DFT results

## InGa2TiSb4 (Pmm2)
PET-OMat-S (machine-learned potential) results
lowest optical phonon frequency at Γ (imaginary shown as negative): 26.32 cm^-1

## Ta2O5 (Cmmm), [010] axis strained uniaxially by +2%
PBE results
lowest optical phonon frequency at Γ (imaginary shown as negative): 16.32 cm^-1

## ZnO (F-43m), +5.4% shear strain between [001] and [110]
Tersoff (force field) results
lowest optical phonon frequency at Γ (imaginary shown as negative): 628.6 cm^-1

## PtS2 (P-3m1), [1-100] axis strained uniaxially by +1.6%
LDA results
lowest optical phonon frequency at Γ (imaginary shown as negative): 287.9 cm^-1

## ordered Sc0.5Al0.5N (P4/mmm), +0.8% (100) biaxial strain
PBEsol results
lowest optical phonon frequency at Γ (imaginary shown as negative): 146.5 cm^-1

## Sc3Ga2AlN6 (Cm)
SevenNet-l3i5+D3(BJ) (machine-learned potential) results
lowest optical phonon frequency at Γ (imaginary shown as negative): 71.33 cm^-1

## MoSSe (P-6m2), at p = 1 GPa
PET-OMAD-S+D3(BJ) (machine-learned potential) results
lowest optical phonon frequency at Γ (imaginary shown as negative): 39.54 cm^-1

## LiCuBi2S6 (R3)
PBE results
lowest optical phonon frequency at Γ (imaginary shown as negative): 44.00 cm^-1

## Ca2SbCl (P3m1)
PBEsol results
lowest optical phonon frequency at Γ (imaginary shown as negative): 75.22 cm^-1

## Pb6SSe3Te2 (P3m1)
PBEsol results
lowest optical phonon frequency at Γ (imaginary shown as negative): 25.80 cm^-1

## tausonite (SrTiO3)
MACE-MPA-0+D3(BJ) (machine-learned potential) results
lowest optical phonon frequency at Γ (imaginary shown as negative): -72.77 cm^-1

## CsCl-type MgPd (Pm-3m), +2% uniaxial strain along [001]
PBEsol results
lowest optical phonon frequency at Γ (imaginary shown as negative): 249.2 cm^-1

## alpha-HfNBr, at p = 2 GPa
PBE+D3(BJ) results
lowest optical phonon frequency at Γ (imaginary shown as negative): 55.41 cm^-1
relative permittivity ε_r (electronic contribution, averaged over directions): 5.720

## Cd4SSe2Te (P3m1)
Stillinger-Weber (force field) results
lowest optical phonon frequency at Γ (imaginary shown as negative): 46.08 cm^-1

## CsBa2AsBr2 (P-6m2)
r2SCAN results
lowest optical phonon frequency at Γ (imaginary shown as negative): 32.78 cm^-1
relative permittivity ε_r (electronic contribution, averaged over directions): 4.373

## Al4PSbAs2 (I-4), (001) in-plane biaxial strain of +2.4%, no out-of-plane cell relaxation
PBEsol results
lowest optical phonon frequency at Γ (imaginary shown as negative): 93.78 cm^-1

## Cs3BrI2 (P4/mmm), +1% (001) biaxial strain
PBEsol results
lowest optical phonon frequency at Γ (imaginary shown as negative): 24.79 cm^-1

## ScNbS4 (I-4)
MACE-MPA-0 (machine-learned potential) results
lowest optical phonon frequency at Γ (imaginary shown as negative): 73.79 cm^-1

## Na2PdC2 (P-3m1), (0001) in-plane biaxial strain of +2%, no out-of-plane cell relaxation
PBEsol results
lowest optical phonon frequency at Γ (imaginary shown as negative): 82.31 cm^-1

## Ti6MgAlC2 (P4/mmm)
PBEsol results
lowest optical phonon frequency at Γ (imaginary shown as negative): 166.2 cm^-1

## chromatite (CaCrO4), +1.5% (001) biaxial strain
PBE results
lowest optical phonon frequency at Γ (imaginary shown as negative): 85.20 cm^-1
relative permittivity ε_r (electronic contribution, averaged over directions): 3.488
directionally averaged long-wavelength refractive index: 1.867
double refraction (n_e − n_o): 0.124

## SrIn2As2 (P63/mmc), -3.6% uniaxial strain along [11-20]
LDA results
lowest optical phonon frequency at Γ (imaginary shown as negative): 30.58 cm^-1

## GeSi11 (Pmm2), [010] axis strained uniaxially by +2%
PBEsol results
lowest optical phonon frequency at Γ (imaginary shown as negative): 91.44 cm^-1

## LuAgNb4O12 (P-1)
PET-MAD-S 1.6 (machine-learned potential) results
lowest optical phonon frequency at Γ (imaginary shown as negative): 38.69 cm^-1